DFT results

compound & symmetry & case & functional & maximum first-shell Bi–neighbour separation r_max [Å] & average lateral strain [%] \\
\hline
LaAuSbBi & #25 & uniaxial [001] strain of -2% & r²SCAN & 3.485 & 0.787 \\
Au₆Sn₂Bi₃Sb (gold tin bismuth antimonide) & #38 & uniaxial [001] strain of +1.6% & r²SCAN & 3.295 & -0.298 \\